Calculated properties

Crystal & System & Method & Remark & Activation barrier from the adsorbed state [eV] & ΔE‡ measured from the infinitely separated reactants [eV] & Reverse barrier from the adsorbed products [eV] & max(E$_j$ − E$_i$) over all states i and later states j of the reaction path, including the desorbed state [eV] \\
\hline
4H-polytype SiC(11-20) covered by H & reaction CH3(g) + H* → CH4(g) (abstraction by a radical) at a surface Si atom, 1.07 nm² surface cell & ωB97M-V//r²SCAN+rVV10 with a CCSD(T) cluster correction & r2SCAN+rVV10 missed its lab check on barriers & 0.37 & 0.21 & 1.10 & 0.37 \\